CaEu₂Cu₂O₆ (space group C2/c)
functional: DFT (r2SCAN)
saturation magnetization: 1.18 T
electron spin polarisation at εF: 100 %

Cs3Sr2CeO6 (space group C2/m)
functional: DFT (r2SCAN)
saturation magnetization: 0.047 T
electron spin polarisation at εF: -100 %